{"formula": "epsilon-titanium monoxide", "case": "lead at the titanium position (Pb_Ti) (3-fold site), on 1 of 18 sublattice sites", "xc": "HSE06 hybrid DFT", "ΔE_sub [eV]": 5.62}
{"formula": "SnSTe", "sg": "R3m", "case": "hafnium at the tin position (Hf_Sn) (3-fold site), on 1 of 8 sublattice sites", "xc": "HSE06 hybrid DFT", "remark": "doubtful: it includes the strain energy of another functional's geometry", "ΔE_sub [eV]": -2.85}
{"formula": "In5Ga2Sb7", "sg": "I-4m2", "case": "Bi substituting for Sb (site 3 of 4), 1 in 14", "xc": "SevenNet-l3i5 (machine-learned potential)", "ΔE_sub [eV]": 0.33}
{"formula": "Nb2AlC MAX phase", "case": "gold at the aluminum position (Au_Al), on 1 of 8 sublattice sites", "xc": "DFT-LDA", "remark": "doubtful: it includes the strain energy of another functional's geometry", "ΔE_sub [eV]": 0.65}
{"formula": "In5AlN5As", "sg": "P1", "case": "gallium at the indium position (Ga_In) (site 3 of 5), on 1 of 10 sublattice sites", "xc": "SevenNet-0 (machine-learned potential)", "ΔE_sub [eV]": -0.18}
{"formula": "SnSiGe2", "sg": "P-4m2", "case": "aluminum at the silicon position (Al_Si) (site 1 of 2), on 1 of 8 sublattice sites", "xc": "SevenNet-0 (machine-learned potential)", "ΔE_sub [eV]": -0.14}
{"formula": "Ta10Ga6C", "sg": "P-31m", "case": "lead at the gallium position (Pb_Ga), on 1 of 12 sublattice sites", "xc": "vdW-DF3-opt2", "remark": "doubtful: it includes the strain energy of another functional's geometry", "ΔE_sub [eV]": 2.26}
{"formula": "beta-cobalt aluminide", "case": "copper at the cobalt position (Cu_Co), on 1 of 16 sublattice sites", "xc": "DFT (PBEsol)", "ΔE_sub [eV]": 1.08}
{"formula": "Nb2PtSi2", "sg": "P4/mbm", "case": "gold at the platinum position (Au_Pt), on 1 of 6 sublattice sites", "xc": "r²SCAN+rVV10", "ΔE_sub [eV]": 1.68}
{"formula": "Mg2CuGaS4", "sg": "I-42m", "case": "arsenic at the sulfur position (As_S), on 1 of 16 sublattice sites", "xc": "r²SCAN+D3(BJ)-ATM", "remark": "doubtful: it includes the strain energy of another functional's geometry", "ΔE_sub [eV]": 2.76}
{"formula": "TaPd2", "sg": "Immm", "case": "aluminum at the palladium position (Al_Pd), on 1 of 18 sublattice sites", "xc": "DFT (PBEsol)", "ΔE_sub [eV]": -0.07}
{"formula": "lithium oxide", "sg": "P42/mnm", "case": "phosphorus at the oxygen position (P_O), on 1 of 8 sublattice sites", "xc": "SCAN", "remark": "doubtful: it includes the strain energy of another functional's geometry", "ΔE_sub [eV]": 6.38}
{"formula": "CoAg2Cu", "sg": "Pmm2", "case": "zinc at the copper position (Zn_Cu), on 1 of 8 sublattice sites", "xc": "MACE-MPA-0 (machine-learned potential)", "ΔE_sub [eV]": -0.67}
{"formula": "Ti3C2O", "sg": "C2/m", "case": "V substituting for Ti (site 1 of 2), 1 in 18", "xc": "PET-MAD-S 1.6 (machine-learned potential)", "ΔE_sub [eV]": 1.26}
{"formula": "In2Ga4As5Sb", "sg": "C2", "case": "phosphorus at the arsenic position (P_As) (site 1 of 3), on 1 of 10 sublattice sites", "xc": "DFT (PBEsol)", "remark": "doubtful: it relaxed to a cell whose proportions differ from the given one's by over 8%", "ΔE_sub [eV]": -0.03}
{"formula": "Ca5Pb3", "sg": "P63/mcm", "case": "Ga substituting for Pb, 1 in 12", "xc": "DFT-LDA", "ΔE_sub [eV]": 0.82}
{"formula": "magnesium boron nitride", "sg": "P4/mmm", "case": "indium at the boron position (In_B), on 1 of 8 sublattice sites", "xc": "DFT-LDA", "remark": "doubtful: it includes the strain energy of another functional's geometry", "ΔE_sub [eV]": 4.92}
{"formula": "Zn2In3AlO8", "sg": "R-3m", "case": "lead at the indium position (Pb_In), on 1 of 6 sublattice sites", "xc": "PET-OMat-S (machine-learned potential)", "ΔE_sub [eV]": 2.62}
{"formula": "MgPt2", "sg": "I41/amd", "case": "aluminum at the magnesium position (Al_Mg), on 1 of 8 sublattice sites", "xc": "r²SCAN+rVV10", "ΔE_sub [eV]": -0.53}
{"formula": "In2CuMnS4", "sg": "I-42m", "case": "zinc at the indium position (Zn_In), on 1 of 8 sublattice sites", "xc": "DFT (PBEsol)", "ΔE_sub [eV]": -1.09}
{"formula": "trigonal silver fulminate (AgNCO)", "case": "zinc at the silver position (Zn_Ag), on 1 of 6 sublattice sites", "xc": "DFT-LDA", "remark": "doubtful: it includes the strain energy of another functional's geometry", "ΔE_sub [eV]": 0.29}
{"formula": "Ga6As5Sb", "sg": "Pmm2", "case": "Sn substituting for As (site 2 of 3), 1 in 20", "xc": "r2SCAN meta-GGA", "remark": "doubtful", "ΔE_sub [eV]": 1.64}
{"formula": "Pb7Se2Te5", "sg": "P-1", "case": "Bi substituting for Pb (site 1 of 4), 1 in 14", "xc": "DFT-LDA", "remark": "doubtful: it includes the strain energy of another functional's geometry", "ΔE_sub [eV]": 0.94}
{"formula": "Fr4AuBr3", "sg": "Cmmm", "case": "copper at the gold position (Cu_Au), on 1 of 4 sublattice sites", "xc": "HSE06 hybrid DFT", "ΔE_sub [eV]": 1.38}